SnSi7 [Cm, no. 8], under biaxial strain of +0.8% in the (001) plane
functional: DFT-HSE06
a-axis length: 13.18 Å
lattice parameter b: 3.970 Å
lattice constant c: 6.809 Å
mass per unit volume: 2.988 g/cm³
⟨dNN⟩: 2.382 Å
shortest Sn nearest-neighbour distance: 2.529 Å

Al3InSb4 [I-42m, no. 121], +2% biaxial strain in (100), no Poisson relaxation
functional: MVS
calculated lowest direct bandgap: 1.936 eV

FeYSi [P4/nmm, no. 129]
functional: DFT-r2SCAN
formation energy per atom: -0.5 eV per atom

Pd2SO [Fmmm, no. 69]
functional: PET-OMAD-S (machine-learned potential)
cell volume per atom: 15 A^3/atom

ScIn2AlO6 [C2/m]
functional: WC
calculated band gap: 1.6 eV

AlTi2SiGe [Imm2, no. 44]
functional: PET-OMat-S (machine-learned potential)
cell volume per atom: 16 A^3/atom

SnHgS2 [P3m1]
functional: DFT-PBEsol
remark: doubtful
average high-frequency dielectric constant: 8.804
n_avg (long-wavelength limit, mean over directions): 2.967

InCo7 [Fm-3m, no. 225], with the lattice vectors of Rh7In
functional: TM
DOS within ~0.2 eV of EF: 1.092 states/eV per atom
degree of spin polarisation around EF: -66.40 %
highest spin magnetic moment among all atomic sites: 1.886 μ_B